At the rev-vdW-DF2 level, an ordered monolayer of the carboxylic acid C13H10O2 (R-COOH → RCOO* + H*, R = biphenyl-4-yl, H* on a surface anion) on bare anatase TiO2(101) (3.45 molecules per nm², 2 per cell) (remark: protons moved, so the layer isn't quite the equation's product) shows an average number of bonds anchoring the adsorbate to the surface of 1 per molecule and an average distance from the adsorbate's O to the surface Ti atoms it is bonded to of 2.00 Å.
According to transition-state theory on ωB97M-V//r²SCAN+rVV10, the reaction Ru(tmm)(CO)3 → Ru(tmm)(CO)2* + CO (Ru(tmm)(CO)3 = tricarbonyl(trimethylenemethane)ruthenium) at a full inhibitor layer of 1,2,4-triazole (bound by triazole + NH2* → C2H2N3* + NH3; 3.4 per nm²), less one molecule per cell, on amorphous Si3N4 with 4.3 NH2 and 4.3 NH per nm² (1.16 nm² cell, gas at 10 Pa) (remark: not checked against measurements; its edge-sharing tetrahedra may be unusually reactive; one patch of a glass that a learned potential made; the slab has a lower form; with estimated vibrations) has a log10 of the net rate per site in s⁻¹ at 150 °C, ignoring competing reactions of -11.8, a log10 of the net rate per site in s⁻¹ at 250 °C, ignoring competing reactions of -9.6 and a log10 of the net rate per site in s⁻¹ at 350 °C, ignoring competing reactions of -8.1.
At the PBEsol on HSE06 geometries level, the N(O)-V(O) complex in InGaZnO4 (IGZO) [P2/m] (Ga and Zn ordered in rows, charge 0, spin 1/2, on the O site with 2 Ga and 2 Zn at a mean 1.99 Å and the O site with 2 Ga and 2 Zn at a mean 2.03 Å, about C1 symmetry, nucleus: In with 6 O at 2.14 to 2.22 Å, 3.6 Å from the atom with the most spin) (remark: this charge is never the stable one; the isotropic part lacks core polarization) shows a Fermi contact hyperfine parameter a of ¹¹⁵In of 106 MHz and a ¹¹⁵In anisotropic HF coupling A_aniso (A∥ = A_iso + 2A_aniso) of 1.72 MHz.
At the r²SCAN level, a random hcp Ru0.667Mo0.333 alloy shows a lattice parameter (a) of 2.740 Å, a lattice constant c of 4.372 Å, a ⟨r_Mo-Mo⟩, mean bond length of 2.775 Å, an average Mo-Ru bond length of 2.717 Å and a ⟨r_Ru-Ru⟩, mean bond length of 2.709 Å.
At the ωB97M-V//PBE0-D3(BJ) level, the gas-phase reaction HfCl4(C2H4) → HfCl4 + C2H4 (remark: not checked against measurements) shows a bond dissociation energy at 298 K (as an enthalpy) of 19.0 kJ/mol, a ΔG_rxn at 298 K and 1 bar of -18 kJ/mol, a ΔG_rxn at 500 K and 1 bar of -45 kJ/mol and a ΔG_rxn at 700 K and 1 bar of -71 kJ/mol.
At the B2GP-PLYP-D3(BJ)//ωB97X-D3(BJ) level, gaseous Zn(CF3)2 (name: bis(trifluoromethyl)zinc) shows a vertical ionization potential of 11.26 eV.
At the HSE06 on r²SCAN geometries level, an O atom (bonded to 3 In; 2.90 Å from the defect) at interstitial H (charge -1; as H on metal; nearest metals In at 1.7 Å, Ga at 2.9 Å, In at 3.0 Å, In at 3.4 Å and In at 3.4 Å) in amorphous In-Ga-Zn oxide (In:Ga:Zn = 3:1:2) (remark: such values missed their lab check; a learned potential made the glass; usually not the lowest form at this charge) shows an oxygen-17 quadrupolar coupling C_Q of 4.11 MHz.
At the harmonic transition-state theory on rev-vdW-DF2 level, C2H2(a) → CHC(a) + H(a) on the Si-terminated (112) face of the tetragonal polymorph of MoSi2 (remark: this method missed its lab check on barriers) shows a lg(k_fwd/s⁻¹) at 200 °C of 4.3, a lg(k_fwd/s⁻¹) at 300 °C of 5.9, a lg(k_fwd/s⁻¹) at 400 °C of 7.0, a log10 of the reverse rate constant in s⁻¹ at 300 °C, per site at unit coverages of 2.9 and a log₁₀ of the surface reaction probability per collision from the gas phase at 300 °C of 0.0.
According to r²SCAN+rVV10, the reaction AsH3(g) + CH3* → AsH2* + CH4(g) (exchange with a surface group; the molecule's H atom bonds to the surface group's C atom, and the rest of the molecule stays on the surface) at a surface Ga atom at the trench's edge on GaAs (001) (beta2(2x4) reconstruction, otherwise clean) (H on an adjacent As, 2.55 nm² surface cell) has a d(H–C) at the TS (bond formed) of 1.40 Å, a TS bond length of the As–H bond that is cleaved of 1.88 Å, a TS bond length of the Ga–C bond that is cleaved of 2.18 Å and a lower limit of the transition-state imaginary frequency of 1168 cm⁻¹.
According to RPBE ΔSCF on r²SCAN+rVV10 geometries, a Ru atom (in C9H10O3Ru; bonded to 4 C and O, and to 2 Ru of the surface) of reacted tricarbonyl(2,3-dimethylbutadiene)ruthenium (split into C8H10O2Ru (on Ru) and CO (on Ru)) on bare Ru(0001) (coverage 0.99 per nm²) (remark: its lab check passed, but had no case like this; other products may be lower; less sure for a transition metal in a compound) has a Ru 3d5/2 core-electron binding energy (CEBE) from E_F on a scale anchored to one measured line of 280.21 eV and a Ru 3d5/2 core-level shift with respect to the substrate line of 0.22 eV.
At the r²SCAN+rVV10 level, an inhibitor layer of (tert-butyl)(dimethylamino)dimethylsilane (bound by SiMe2(tBu)(NMe2) + H* → SiC6H15* + C2H7N) on methylated a-SiO2 representing SiOCH, with surface densities of 2.8 nm⁻² for Si-CH3 and 1.4 nm⁻² for OH (A = 1.45 nm² per cell) (remark: this method missed its lab check on layers' densities and losses; one more molecule would fit; one patch of a glass that a learned potential made; the slab may have a lower form) shows a saturation coverage θ_sat (filled until no sites remain or further molecules gain over 0.6 eV less than the first) of 0.7 molecules per nm².
According to r²SCAN, N on O's site in amorphous Ga2O3 (at an O site originally bonded to Ga at 1.81 Å, Ga at 1.87 Å, Ga at 1.92 Å, Fermi level at the conduction band minimum, against ½N2 and ½O2) (remark: a learned potential made the glass; not checked against measurements, and a related check on crystals missed; one site in one model) has an E_form, charge state +1 of 6.37 eV and an E_form, charge state -1 of 3.42 eV.
According to GGA-PBEsol, the band of the skeletal bend at Mo bonded to five C and O (mixed with the skeletal bend at C bonded to Mo and O; skeletal bend at O bonded to C and Hf; the 2nd highest in wavenumber of 3 such; 2 modes per cell) at the reacting site after the step Mo(CO)6 → Mo(CO)5* + CO on HfO2(-111) (monoclinic, hydroxylated, terminal OH 2.3/nm², bridging OH 2.3/nm²) (in-plane cell area of 1.3 nm²) (remark: not checked against measurements; the product may have lower forms; rough, from few k-points) has an absolute IR intensity A per cell (E ∥ surface, both directions summed) of 110 km/mol.
At the GGA-PBEsol level, Ca4Ge3Ni4 [Cmcm] (r2SCAN-relaxed structure, a < b < c) shows a Sharvin conductance per unit area through the (001) plane of 0.306 ×10¹⁵ S/m², a Sharvin conductance per unit area through the (100) plane of 0.521 ×10¹⁵ S/m², a Sharvin conductance per unit area through the (010) plane of 0.0971 ×10¹⁵ S/m², a Sharvin conductance per unit area through the (110) plane of 0.488 ×10¹⁵ S/m², a Sharvin conductance per unit area through the (101) plane of 0.523 ×10¹⁵ S/m² and a Sharvin conductance per unit area through the (011) plane of 0.177 ×10¹⁵ S/m².
At the optB88-vdW//r²SCAN+rVV10 level, the reaction Ru(tmm)(CO)3 → C7H5O3Ru* + H* (by C-H scission; Ru(tmm)(CO)3 = tricarbonyl(trimethylenemethane)ruthenium) at a full inhibitor layer of acetylacetone (enol) (bound by Hacac → C5H7O2* + ½ H2; 2.4 per nm²) on bare Pt(111) (1.67 nm² cell) (remark: not checked against measurements) shows an energy of the transition state with respect to the separated reactants of 2.18 eV, a transition-state energy relative to the adsorbed state of 2.98 eV, a TS energy on the inhibited surface relative to that on the uninhibited surface, each at its best site of 4.39 eV and a reaction energy from the separated reactants to the adsorbed products of 1.25 eV.
At the r²SCAN ΔSCF on r²SCAN+rVV10 geometries level, an N atom (bonded to 2 C) of gaseous N,N'-di-tert-butylacetamidine (HtBu-amd) (free gas-phase molecule) shows a N 1s binding energy (referenced to the vacuum level, calibrated to one measured line) of 402.55 eV, a N 1s XPS peak shift in binding energy, referenced to N with 3 bonded H neighbours in NH3 vapour of -2.97 eV, a N 1s XPS shift due to initial-state effects, relative to N with 3 bonded H neighbors in NH3 vapor of -0.86 eV and a N 1s final-state shift (screening part only) vs. N bonded to 3 H in NH3(g) of -2.11 eV.